Computed values

Q: What does HSE06 give for Mg on Zn's site next to a vacancy of Zn in wurtzite ZnO [P63mc] (charge +1, spin 3/2, about Cs symmetry, nucleus: Zn with 4 O at 1.94 to 2.01 Å, 2.01 Å from the atom with the most spin, mean of 2 alike)?
A: The C<sub>Q</sub>(⁶⁷Zn) is 17.7 MHz, the EFG asymmetry parameter η is 0.24, the spin density integrated over the atom's Voronoi cell is 0.009 electrons, the site-projected net spin of s character (PAW sphere) is -0.005 electrons, the PAW-sphere p spin population of the atom is -0.005 electrons and the d-orbital spin population in the atom's PAW sphere is 0.019 electrons.

Task: estimate the HSE06 on r2SCAN+rVV10 geometries result for wurtzite MgO with 5 Be for Mg in 16 formula units (one quasi-random cell, stress-free, space group P1) (remark: not checked against measurements; the wurtzite cell's phonons weren't tested).
Answer: calculated bandgap 5.8 eV

Task: estimate the PBE0-D3(BJ)//ωB97X-D3(BJ) result for the gas-phase dissociation AuMe(PF3) → AuMe + PF3 (remark: not checked against measurements).
Answer: energy required to break the bond at T = 0 K 1.52 eV

Q: What does RPBE give for Cu at the Σ5 (001) twist GB in fcc Ir (one solute atom per 0.74 nm²) (remark: the same calculation in r2SCAN missed its lab check)?
A: The segregation energy at the most stable site, relative to a substitutional site in bulk Ir (negative = favorable segregation) is -0.30 eV.

Task: estimate the LAK on r2SCAN geometries result for an O atom (bonded to 3 In and 1 Zn at 2.10 to 2.21 Å) in amorphous ternary oxide containing indium and zinc in a mole ratio of 2 to 1 (defect-free, quenched sample 2) (remark: such values missed their lab check; a learned potential made the glass).
Answer: ¹⁷O quadrupolar coupling constant C_Q -2.49 MHz

Q: What does r2SCAN on HSE06 geometries give for a complex of a substitutional Al impurity and a substitutional Al impurity (Al<sub>Si</sub>–Al<sub>Si</sub>) in c-Si (charge -1, spin 1/2, about D3d symmetry, nucleus: Si with 4 Si at 2.35 to 2.36 Å, 7.59 Å from the atom with the most spin, mean of 6 alike)?
A: The spin density integrated over the atom's Voronoi cell is 0.006 electrons.

Task: estimate the r2SCAN+rVV10 result for a Cr interstitial (Cr<sub>i</sub>) in zinc-blende InP [#216].
Answer: minimum Cr–P interatomic distance in charge state +2 2.47 Å

Task: estimate the transition-state theory on HSE06-D3(BJ)//r2SCAN+rVV10 result for the reaction O-SiCl3* + H2O → O-SiCl2(OH)* + HCl (co-reactant's ligand exchange; following O-H* + SiCl4 → O-SiCl3* + HCl; the grafted Si is bonded to one O of the surface) on a-SiO<sub>2</sub> with 4.1 OH/nm² (1.45 nm² cell) (remark: r2SCAN+rVV10 missed its lab check on barriers; a higher saddle may lie on the way; one patch of a glass that a learned potential made).
Answer: log10(rate/s⁻¹) per free site from the gas at 1 Torr, 100 °C -3.4, log10(rate/s⁻¹) per free site from the gas at 1 Torr, 200 °C -2.5, log10(rate/s⁻¹) per free site from the gas at 1 Torr, 300 °C -2.0, log10(rate/s⁻¹) per free site from the gas at 1 Torr, 400 °C -1.6, log10 of the rate constant in s⁻¹ from the adsorbed state at 100 °C 0.1 and log10 of the rate constant in s⁻¹ from the adsorbed state at 200 °C 2.2

Task: estimate the TASK on r2SCAN geometries result for Si<sub>3</sub>Ge (space group P-4m2) in which B replaces 0.694% of the Si atoms (2.5×10²⁰ cm⁻³) (ordered alloy, periodic array of neutral dopants, site beside 4 Si, at the undoped r2SCAN lattice, site symmetry -42m, no spin-orbit coupling) (remark: not checked against measurements; another form is close in energy, and other methods may prefer it).
Answer: E<sub>V</sub>(doped) − E<sub>V</sub>(undoped) with the host cores aligned 0.037 eV, Bloch character retained by the valence band edge 99 %, VBM weight on B 0.9 %, CBM energy of the doped crystal relative to the pristine CBM, after alignment at the host cores 0.012 eV, remaining spectral weight at the bottom of the conduction band 100 % and CBM weight on B 0.0 %

Q: What does PBEsol + non-self-consistent spin-orbit coupling on rescaled r2SCAN geometries give for a freestanding 1.32 nm thick membrane with (111) surface orientation, made of cubic Rh [#225] (6 atomic layers, 300 K, current along [10-1]) (remark: not checked against measurements; functionals differ widely on its moments)?
A: The ballistic conductance per unit width at E − E<sub>F</sub> = -0.2 eV is 34.1 G₀/nm, the ballistic conductance per unit width at E − E<sub>F</sub> = -0.1 eV is 33.5 G₀/nm, the ballistic conductance per unit width at E − E<sub>F</sub> = +0.1 eV is 30.6 G₀/nm and the ballistic conductance per unit width at E − E<sub>F</sub> = +0.2 eV is 29.7 G₀/nm.

Task: estimate the optB88-vdW on rev-vdW-DF2 geometries result for an ordered monolayer of the amine C10H6F17N (R-NH2 → RNH2*, R = 1H,1H,2H,2H-perfluorodecyl) on Al<sub>2</sub>O<sub>3</sub>(0001) (α phase, clean surface) (2.56 molecules per nm², 1 per cell) (remark: this kind of calculation missed its lab check; such changes were mostly too negative).
Answer: work function shift ΔΦ on coating (vacuum-level step, excluding band bending) -2.05 eV

Q: What does HSE06 on r2SCAN geometries give for an O atom (bonded to 3 In; 3.77 Å from the defect) at interstitial H (charge +1; as a hydroxyl; nearest metals In at 2.4 Å, Zn at 2.5 Å, Zn at 2.6 Å, In at 2.6 Å and Ga at 2.7 Å) in amorphous InGaZnO4 (remark: such values missed their lab check; a learned potential made the glass; the sign means little, as η is near 1)?
A: The ¹⁷O quadrupolar coupling constant C_Q is 4.84 MHz.